Within r²SCAN, a Zn atom (bonded to 4 O; 2.75 Å from the defect) at an O vacancy (charge 0; the missing O was bonded to 1 In, 1 Ga and 2 Zn; nearest metals Zn at 1.6 Å, Zn at 1.7 Å, In at 2.2 Å, Ga at 2.4 Å and Zn at 2.8 Å) in a-InGaZnO (In:Ga:Zn = 1:3:6) (remark: such values missed their lab check; a learned potential made the glass) is found to have a nuclear quadrupole coupling constant C_Q of ⁶⁷Zn of 28.8 MHz and an EFG asymmetry parameter η of 0.28.
Within HSE06, a regular Si atom (as a self-trapping site) near the interface of SiO2 on Si3N4 (5.4 Å into the amorphous Si3N4 from interface 1, at a site bonded to 4 N) (remark: one site in one model; the carrier is trapped on other atoms nearby; this method missed its lab check) is found to have an isotropic 29Si hyperfine splitting constant of the atom bearing the most spin density, in the -1 charge state of -1052.6 MHz.
the step Al(N(CH₃)₂)3* ⟶ Al(N(CH₃)₂)2* + N(CH₃)₂* over Al/Sc-terminated Al₃Sc(111) bearing 7.9 × 10¹⁴ Br atoms cm⁻² (simulation cell of 2.03 nm² in the surface plane) was studied in harmonic transition-state theory on rev-vdW-DF2 (remark: this method missed its lab check on clean surfaces' barriers; the surface itself rearranges; the layer rearranges into a higher form than its reference, and a lower one may exist; only an estimate, as no saddle converged; may be too fast, as any rise to the separated fragments isn't counted), where its log10(k_f/s⁻¹) at 200 °C equals -10.4, its log10(k_f/s⁻¹) at 300 °C equals -6.7, its log10(k_f/s⁻¹) at 400 °C equals -4.1 and its log10 of the probability of reaction per impinging gas molecule at 300 °C, provided the layer does not block it equals -17.8.
a Si dangling bond (backed by three C) near the interface of nitrided SiO2 on the polar faces of 4H-SiC (0.7 Å into the 4H-SiC from interface 1, the Si face, (0001), of 4H-SiC against nitrided SiO2, total charge 0, reaction: Si• + H2S → Si-SH + H) was studied in LC-ωPBE (remark: one path at one site in one model; the bonds that change differ from those named; not checked against measurements), where its IS energy referenced to the separated reactants, neutral dangling bond and gas-phase H₂S equals 0.98 eV and its relative energy of the transition state (zero: separated neutral dangling bond and H₂S gas molecule) equals 1.07 eV.
Within r²SCAN, an O–P defect pair (Oᵢ–P_Si) in 4H-CSi (4H polytype, charge -1, Cs symmetry, local vibrational mode: the 5th highest of 5, mostly of atoms other than the defect's O and P, in a phonon gap) (remark: its lab check passed, but had no case like this) is found to have a ν_harm of 652 1/cm.
Within LDA, a (111) superlattice of perovskite SrZrO3 and BaZrO3 (2 and 2 cation planes in turn, stress-free, space group P-1, pseudocubic axes a ≤ b ≤ c) (remark: the same calculation in PBEsol on the r2SCAN+rVV10 structure missed its lab check) is found to have an ion-clamped dielectric constant in the a direction of 4.79, an ε_∞ along b of 4.81 and a high-frequency relative permittivity parallel to the c axis of 4.82.
An O atom (bonded to 2 Ga and 1 Zn; 3.81 Å from the defect) at interstitial H (charge -1; as a hydroxyl; nearest metals Ga at 2.3 Å, Zn at 2.5 Å, Ga at 2.7 Å, Zn at 2.8 Å and Ga at 2.9 Å) in gallium zinc oxide (amorphous, 2 Ga per 1 Zn) was studied in HSE06 on r2SCAN geometries (remark: such values missed their lab check; a learned potential made the glass; metals trap two of the electrons), where its oxygen-17 quadrupolar coupling C_Q equals 5.18 MHz.
A Zn atom (bonded to 4 O; 2.13 Å from the defect) at an O vacancy (charge +2; the missing O was bonded to 1 In and 2 Zn; nearest metals Zn at 2.1 Å, Zn at 2.1 Å, In at 2.5 Å, In at 3.4 Å and Zn at 3.5 Å) in amorphous In-Zn oxide (In:Zn = 1:1) was studied in r²SCAN (remark: such values missed their lab check; a learned potential made the glass), where its nuclear quadrupole coupling constant C_Q of ⁶⁷Zn equals -17.7 MHz and its EFG asymmetry parameter η equals 0.41.
Within r2SCAN ΔSCF on r2SCAN+rVV10 geometries, a surface Ti atom (bonded to H and 5 N; 0.1 Å above the adsorbate-free surface's top heavy atom) beside the adsorbed product of the step BH3 → BH2* + H* on clean TiN(100) (coverage = 0.86/nm2) (remark: its lab check passed, but had no case like this; its calibration, in a metal, may not carry over; the product may have lower forms) is found to have a Ti 2p3/2 binding energy (referenced to the Fermi level, calibrated to one measured line) of 454.96 eV.
A Zn atom (with a share of the trapped electrons; neighbours O at 1.94 and 1.97 Å; nearest metal Ga at 2.49 Å; 1.16 Å from the defect) at an O vacancy with one H 3.6 Å away (charge -1; as H on metal; the missing O was bonded to 1 Ga and 3 Zn; the metals nearest to the vacant site are Zn at 1.2 Å, Ga at 1.6 Å, Zn at 2.4 Å, Ga at 3.0 Å and Ga at 3.5 Å) in a-InGaZnO (In:Ga:Zn = 1:3:2) was studied in LAK on r2SCAN geometries (remark: such values missed their lab check; a learned potential made the glass; metals trap two of the electrons, and in HSE06 such forms are almost never as stable as charge +1), where its nuclear quadrupole coupling constant C_Q of ⁶⁷Zn equals 43.2 MHz and its EFG asymmetry parameter η equals 0.41.
A Na dopant on an Al site (Na_Al) in AlN (charge -1, spin 1/2, about Cs symmetry, nucleus: N with 3 Al at 1.88 to 1.91 Å and 1 Na at 2.22 Å, with the most spin) was studied in PBEsol on HSE06 geometries, where its ¹⁴N Fermi contact hyperfine constant equals 12.3 MHz, its axial part b of the ¹⁴N hyperfine interaction (A∥ = a_iso + 2b) equals 25.6 MHz, its ¹⁴N nuclear quadrupole coupling constant equals 3.49 MHz and its atomic spin population (Voronoi partitioning) equals 0.550 electrons.
Within HSE06 ΔSCF on r2SCAN geometries, La on Hf's site next to interstitial Cu in monoclinic HfO2 (space group P21/c) (charge +2, atom: O with 1 Cu at 1.80 Å, 2 Hf at 2.18 to 2.25 Å and 1 La at 2.46 Å, 1.8 Å from the defect) (remark: such values missed their lab check) is found to have a ΔE_B(O 1s) relative to the same site in the perfect lattice of 1.21 eV and an O 1s core-level binding energy shift relative to the average over O sites in the perfect crystal of 0.95 eV.
Ge(OH)₃-SiH₃ Ge-Si bond oxidation by peracetic acid (PAA) with HF in water, cluster model of SiGe (+3 explicit H2O, [preassociated etchant] = 1 M, stepwise oxidation) was studied in ωB97M-V/SMD//B3LYP-D4 (remark: this method missed its lab check), where its ΔG_TS4 relative to the sum of the isolated reactants (Ge-Si scission, T = 25 °C) equals 43.2 kJ mol⁻¹, its Gibbs energy of the fourth intermediate relative to the separated reactants (with the bond broken and nothing in its place, 25 °C) equals -34.8 kJ/mol, its Gibbs energy of the fifth intermediate relative to the separated reactants (with the bond broken and nothing in its place, 25 °C) equals -24.8 kJ/mol, its Gibbs energy of the sixth intermediate relative to the separated reactants (with the bond broken and nothing in its place, 25 °C) equals -19.1 kJ/mol, its Gibbs energy of the seventh intermediate relative to the separated reactants (with the bond broken and nothing in its place, 25 °C) equals -6.2 kJ/mol and its Gibbs energy of the eighth intermediate relative to the separated reactants (with the bond broken and nothing in its place, 25 °C) equals -10.7 kJ/mol.
Within PBE0-D4//rev-vdW-DF2, solid Ga2(C7H13N2)2(Me)4 (C7H13N2 has SMILES CC(C)[N-]C1=NCCC1) (hypothetical molecular crystal built by substitution into the Al analogue's structure, P21/c, 2 f.u. per primitive cell) (remark: the same calculation in rev-vdW-DF2 missed its lab check on differences between like compounds; melting and decomposition are ignored; this method overstates metal-organics' vapor pressures, on average over tenfold) is found to have a base-10 logarithm of the vapor pressure in Pa at 25 °C of -0.7.
An O atom (bonded to 2 In and 1 Zn at 1.93 to 2.16 Å) in indium zinc oxide (amorphous, 5 In per 1 Zn) (defect-free, melt-quenched sample 5) was studied in r²SCAN (remark: such values missed their lab check; a learned potential made the glass), where its oxygen-17 quadrupolar coupling C_Q equals -3.98 MHz and its EFG asymmetry parameter η equals 0.32.
Within B2GP-PLYP-D3(BJ)//ωB97X-D3(BJ), the gas-phase dissociation Zr(NHtBu)(OMe)3 → Zr(OMe)3 + NHtBu (remark: not checked against measurements) is found to have a bond dissociation energy (BDE) at 0 K of 4.08 eV.